Computed values

Task: estimate the DFT (PBEsol) result for La2Cd3Sn in P3m1.
Answer: ΔEf -0.51 eV atom⁻¹

Task: estimate the DFT (r2SCAN) result for PdSrZn2 in Cmcm, no. 63.
Answer: width of the photon-energy interval showing hyperbolic behaviour 0.00 eV, chroma C* 13, lightness index L* 85, a* -3, b* value 12 and minimum ħω_p over polarizations 3.39 eV

Task: estimate the r2SCAN+rVV10 result for O5Pd2Sr3 in Immm, no. 71.
Answer: total magnetic moment per atom 0.00 μ_B/atom

Task: estimate the DFT (r2SCAN) result for O7V2Zr in P2_1/c, no. 14.
Answer: ΔEf -2.89 eV atom⁻¹

Task: estimate the r2SCAN+rVV10 result for ClN3Rb2 in C2/m, no. 12.
Answer: cell volume per atom 25.9 Å3/atom

Task: estimate the r2SCAN+rVV10 result for As2SSn in Pm, no. 6.
Answer: cell volume per atom 26.7 Å3/atom

Task: estimate the DFT (PBEsol) result for Cd2GeS4 in I-42m.
Answer: total magnetic moment per atom 0.00 μ_B/atom

Task: estimate the r2SCAN+rVV10 result for tetragonal AuCl3Cs perovskite.
Answer: frequency of the lowest-lying optic mode at the zone centre 44 cm^-1, maximum phonon frequency ω_max at Γ (with NAC) 340 cm^-1 and average frequency ω_avg of the polar lattice vibrations 56 cm^-1

Q: What does PET-OMAD give for BHf3N in R-3m, no. 166?
A: The MLIP-predicted thermal pressure coefficient αK_T at 300 K is 3.08 MPa/K.

Task: estimate the hybrid DFT (HSE06) result for Li2HfO3 in C2/c (remark: without LO-TO splitting).
Answer: top zone-centre optical mode 763 cm^-1

Q: What does DFT (PBEsol) give for CaY2PPo2 in P-3m1?
A: The ρ(300 K) for 8 nm × 8 nm wire is 50.6 μΩ-cm.

Q: What does DFT (r2SCAN) give for CaPPd in P-6m2, no. 187 (wavelength: 633, thickness: 10)?
A: The minimum ħω_p over polarizations is 2.56 eV, the photon-energy span of the optically clear window above the lowest-lying plasmon mode is 0.00 eV, the reflectivity at 633 nm is 43 %, the plasmonic quality factor −ε1/ε2 at 633 nm is 0.00, the lightness index L* is 72 and the a* is 0.00.